Simulation summary

tetragonal NbNi₂Al₃ (P4/mmm, no. 123); r2SCAN; formation energy per atom -0.58 eV/atom
HfCrIn5 (P4/mmm); r2SCAN; formation energy per atom -0.04 eV/atom